Within r²SCAN with half a core hole, an O atom (neighbours Zn at 1.83 Å (which has 3 O), Ga at 1.84 Å (4 O), In at 2.15 Å (6 O); 3.07 Å from the defect) at an O vacancy (charge +2; the missing O was bonded to 1 Ga and 3 Zn; nearest metals Ga at 2.3 Å, Zn at 2.6 Å, Zn at 3.1 Å, Zn at 3.5 Å and Ga at 3.6 Å) in low-density amorphous InGaZnO4 (5.53 g/cm³) (convolved with a 1 eV broadening function, energies calibrated on the observed peak of ZnO) (remark: not checked against measurements; a learned potential made the glass) is found to have a peak cross-section of the O K-edge absorption (1st of 2 peaks) of 1.02 Mb and a peak cross-section of the O K-edge absorption (2nd of 2 peaks) of 1.11 Mb.
An O atom (of a hydroxyl; neighbours In at 2.12 Å (which has 6 O), In at 2.12 Å (6 O); H at 0.966 Å; 0.97 Å from the defect) at interstitial H (charge +1; as a hydroxyl; nearest metals In at 2.5 Å, In at 2.5 Å, Ga at 2.5 Å, Ga at 2.5 Å and In at 2.9 Å) in amorphous In-Ga-Zn oxide (In:Ga:Zn = 2:1:1) (1 eV broadening, energy scale calibrated to ZnO's measured peak) was studied in LAK with a full core hole on r²SCAN geometries (remark: not checked against measurements; a learned potential made the glass), where its peak cross-section of the O K-edge absorption (1st of 3 peaks) equals 1.75 Mb, its peak cross-section of the O K-edge absorption (2nd of 3 peaks) equals 0.85 Mb and its peak cross-section of the O K-edge absorption (3rd of 3 peaks) equals 0.88 Mb.
An O atom (neighbours In at 2.19 Å (which has 6 O), In at 2.23 Å (6 O), In at 2.29 Å (6 O), In at 2.36 Å (6 O)) in amorphous In-Ga oxide (In:Ga = 3:1) (defect-free, quenched sample 6, 1 eV broadening, energy scale calibrated to ZnO's measured peak) was studied in r²SCAN with half a core hole (remark: not checked against measurements; a learned potential made the glass), where its peak cross-section of the O K-edge absorption (1st of 5 peaks) equals 0.99 Mb, its peak cross-section of the O K-edge absorption (2nd of 5 peaks) equals 0.81 Mb, its peak cross-section of the O K-edge absorption (3rd of 5 peaks) equals 1.21 Mb, its peak cross-section of the O K-edge absorption (4th of 5 peaks) equals 0.50 Mb and its peak cross-section of the O K-edge absorption (5th of 5 peaks) equals 0.40 Mb.
An O atom (neighbours Zn at 1.96 Å (which has 4 O), Zn at 2.05 Å (4 O), In at 2.22 Å (6 O), In at 2.24 Å (5 O)) in non-crystalline In-Zn oxide of metal composition In:Zn = 1:2 (non-defective cell, melt-quench realization 1, spectrum broadened by 1 eV, photon energies calibrated using the experimental ZnO peak) was studied in r²SCAN with half a core hole (remark: not checked against measurements; a learned potential made the glass), where its peak cross-section of the O K-edge absorption (1st of 2 peaks) equals 0.80 Mb and its peak cross-section of the O K-edge absorption (2nd of 2 peaks) equals 1.00 Mb.
The mean spectrum of 8 random O atoms in non-crystalline Ga-Zn oxide of metal composition Ga:Zn = 1:1 (non-defective cell, melt-quench realization 7, spectrum broadened by 1 eV, photon energies calibrated using the experimental ZnO peak) was studied in r²SCAN with half a core hole (remark: not checked against measurements; a learned potential made the glass), where its peak cross-section of the O K-edge absorption (the only peak) equals 1.12 Mb.
Within r²SCAN with a full core hole, an O atom (neighbours Ga at 1.83 Å (which has 5 O), Ga at 1.88 Å (5 O), Zn at 1.91 Å (4 O)) in non-crystalline Ga-Zn oxide of metal composition Ga:Zn = 2:1 (non-defective cell, melt-quench realization 7, spectrum broadened by 1 eV, photon energies calibrated using the experimental ZnO peak) (remark: not checked against measurements; a learned potential made the glass) is found to have a peak cross-section of the O K-edge absorption (1st of 2 peaks) of 1.25 Mb and a peak cross-section of the O K-edge absorption (2nd of 2 peaks) of 0.58 Mb.
Within r²SCAN with half a core hole, an O atom (neighbours In at 2.12 Å (which has 5 O), In at 2.14 Å (6 O), In at 2.16 Å (5 O)) in non-crystalline In-Zn oxide of metal composition In:Zn = 1:1 (non-defective cell, melt-quench realization 7, spectrum broadened by 1 eV, photon energies calibrated using the experimental ZnO peak) (remark: not checked against measurements; a learned potential made the glass) is found to have a peak cross-section of the O K-edge absorption (1st of 3 peaks) of 1.18 Mb, a peak cross-section of the O K-edge absorption (2nd of 3 peaks) of 0.77 Mb and a peak cross-section of the O K-edge absorption (3rd of 3 peaks) of 0.79 Mb.
Within r²SCAN with half a core hole, an O atom (neighbours In at 2.00 Å (which has 5 O), In at 2.04 Å (6 O), In at 2.19 Å (6 O)) in non-crystalline In-Ga oxide of metal composition In:Ga = 2:1 (non-defective cell, melt-quench realization 8, spectrum broadened by 1 eV, photon energies calibrated using the experimental ZnO peak) (remark: not checked against measurements; a learned potential made the glass) is found to have a peak cross-section of the O K-edge absorption (1st of 5 peaks) of 1.19 Mb, a peak cross-section of the O K-edge absorption (2nd of 5 peaks) of 0.78 Mb, a peak cross-section of the O K-edge absorption (3rd of 5 peaks) of 0.82 Mb, a peak cross-section of the O K-edge absorption (4th of 5 peaks) of 0.81 Mb and a peak cross-section of the O K-edge absorption (5th of 5 peaks) of 0.50 Mb.